DFT results

crystal & space group & case & method & remark & k_stretch(Sb–As) for the nearest As [eV/Å²] & bond-stretching force constant between antimony and each of its 2nd to 4th closest arsenic atoms [eV/Å²] \\
\hline
cubic BAs & F-43m & Sb_B defect, neutral charge state & DFT (r2SCAN) & rough, as its electronic state depends on the k-points; rough, as an atom is too loosely held to be harmonic & 11.8 & 9.0 \\